DFT results

* Cu (Fm-3m), solute Mn on the (100) surface, unreconstructed, with the step along [011], on the vicinal (9 -1 1) surface with terraces 11.4 Å wide, one Mn per 7.6 Å of step, with Mn in place of a top-layer Cu atom at the step's foot: r²SCAN+rVV10 on rescaled PBEsol geometries magnetic moment of Mn 4.1 μB